| formula | symmetry | case | functional | remark | log10 of the vacancy-to-host-atom ratio at which half of the hydrogen is trapped at 100 °C | log10 of the vacancy-to-host-atom ratio at which half of the hydrogen is trapped at 400 °C | log10 of the vacancy-to-host-atom ratio at which half of the hydrogen is trapped at 800 °C |
|---|---|---|---|---|---|---|---|
| C2 Si1 Ti3 | P6₃/mmc | H bound to the Si vacancy | PBEsol on rescaled r2SCAN geometries | not checked against measurements | -13.9 | -7.8 | -4.9 |